Formula & Space group & Functional & Mean interatomic distance between strontium and its 4 nearest neighbouring atoms [Å] \\
\hline
ordered Rb0.5K0.5Sr0.25Ca0.75Sb & No. 42 & r²SCAN & 3.260 \\